ωB97M-V/SMD//B3LYP-D4 gives the intermediate in the aqueous cleavage of the Si-O bond of Si(CH3)-O at a corner of the cage Si4O6, whose other corners bear H (a cluster model of a low-k organosilicate) by OH⁻ (3 further explicit waters, etchant at 1 mol/L, associative path; at this point: adduct) a Si-O Wiberg bond order (bond to the leaving group) of 0.41, an intrinsic atomic orbital charge on the central Si of 1.73 e and an intrinsic atomic orbital charge on the leaving O of -1.03 e.